First-principles data

The reaction O-H* + SiMe(OMe)3 + H2O → O-SiMe(OMe)2* + MeOH + H2O (first ligand exchange) on α-cristobalite SiO₂(101) surface with 4.9 single silanol groups/nm² (in-plane supercell area of 1.63 nm²) was studied in HSE06-D3(BJ)//r2SCAN+rVV10 with a ωB97M-V cluster correction (remark: not checked against measurements), where its coadsorption energy of the two molecules before reaction (negative when bound) equals -1.83 eV, its energy of the separated products relative to the separated reactants equals -0.64 eV, its ΔE_rxn from separated reactants to products still adsorbed on the surface equals -1.79 eV and its energy of desorption of both gaseous products equals 1.15 eV.